Computed values

| Crystal | Space group | System | Method | Remark | Highest stable charge [e] |
|---|---|---|---|---|---|
| monoclinic ZrO$_{2}$ | P2$_{1}$/c | Ca–Ca defect pair (Ca$_\text{Zr}$–Ca$_\text{Zr}$) | hybrid DFT (HSE06) | the host may rearrange around Ca_Zr–Ca_Zr(+1); a lower state of Ca_Zr–Ca_Zr(+1) may be missing; shallow levels aren't counted | 1 |